DFT results

We ran DFT (r2SCAN) on Ti2MoC3 in Pnma and found that its G is 211 GPa and its modulus of elasticity is 507 GPa.
We ran r2SCAN+rVV10 on Sn2MoO7 in Ibam and found that its D_calc is 5.14 g cm⁻³, its decomposition energy ΔEd (compound minus competing phases) is 149 meV atom⁻¹ and its E_coh is 5.15 eV atom⁻¹.
When Na2CdTe2 in Ibam is calculated with r2SCAN+rVV10, the bulk modulus B0 is 22 GPa.
When ordered Cd0.5Zn0.5Te in P-4m2, tetragonal is calculated with r2SCAN+rVV10, the atomic volume is 31.2 Å^3/atom.
When CsRuO2 in I-42d is calculated with hybrid DFT (HSE06), the calculated band gap is 0.00 eV.
We ran DFT (r2SCAN) on NaBa3Sr6Gd3PtTe12 in P1, triclinic (remark: the magnetic order is undecided) and found that its total magnetic moment per atom is 0.88 μB/atom.
When Cu2SnTaTe5 in P21/m, monoclinic is calculated with r2SCAN+rVV10, the D_calc is 7.25 g cm⁻³, the decomposition energy ΔEd (compound minus competing phases) is 55 meV atom⁻¹, the E_coh is 3.86 eV atom⁻¹ and the total density of states (TDOS) at EF is 0.29 per eV per atom.
When Au2Ir2Te5 in P21/m, monoclinic is calculated with r2SCAN+rVV10, the atomic volume is 23.8 Å^3/atom.
When In2Ti4N5 in R-3m, rhombohedral is calculated with DFT (r2SCAN), the atomic volume is 12.2 Å^3/atom.
We ran r2SCAN+U on CuAuCrO5 in Cmme, orthorhombic and found that its calculated band gap is 1.22 eV.
When ScIr6Sn (211) in Fm-3m, cubic is calculated with DFT (r2SCAN), the surface energy per unit area is 2.23 J m-2.
When Mg2MoO4 in Fd-3m is calculated with r2SCAN+U, the atomic volume is 11.1 Å^3/atom.
When Ta4Si in Cmcm, orthorhombic is calculated with DFT (r2SCAN), the formation energy per atom is -0.27 eV atom⁻¹.
When RbSrSb in P4/nmm is calculated with G0W0 from r2SCAN (with r2SCAN's spin-orbit coupling added), the calculated minimum direct band gap (G0W0+SOC) is 2.30 eV and the calculated energy difference between the lowest direct and fundamental quasiparticle gaps (G₀W₀ including spin–orbit coupling) is 0.00 eV.
We ran DFT (r2SCAN) on ScAuSi in P63/mmc, hexagonal and found that its D_calc is 8.18 g cm⁻³, its E_coh is 4.78 eV atom⁻¹ and its total density of states (TDOS) at EF is 0.376 per eV per atom.
When BaFe4O7 in P-31c, trigonal is calculated with r2SCAN+U, the largest atomic magnetic moment is 3.95 μB, the Js is 0.00 T and the energy gain of the FM state over the most stable alternative spin configuration is -280 meV per magnetic atom.